Computed values

At the DFT-HSE06 level, C on O's site in monoclinic ZrO2 (P21/c) (charge +1, spin 1/2, on the O site with 3 Zr at a mean 2.09 Å, about C1 symmetry, nucleus: Zr with 7 O at 2.04 to 2.31 Å, 3.22 Å from the atom with the most spin) (remark: this charge is never the stable one) shows a quadrupole interaction constant eQV_zz/h for zirconium-91 of -40.0 MHz, a nuclear quadrupole coupling asymmetry η of 0.63, a local spin population from Voronoi analysis of 0.011 electrons, a s-orbital spin population in the atom's PAW sphere of 0.002 electrons, a l = 1 component of the spin population in the atom's PAW sphere of 0.001 electrons and a d contribution to the site's PAW-sphere spin magnetisation of 0.007 electrons. At the PBEsol on HSE06 geometries level, Mg on the Hf site (Mg_Hf) in HfZrO4 (HZO) (Pc) (polar orthorhombic phase, Hf and Zr in alternate (001) planes, charge -1, spin 1/2, about C1 symmetry, nucleus: Zr with 7 O at 2.01 to 2.28 Å, 2.28 Å from the atom with the most spin) shows a quadrupole interaction constant eQV_zz/h for zirconium-91 of -30.7 MHz and a local spin population from Voronoi analysis of -0.009 electrons.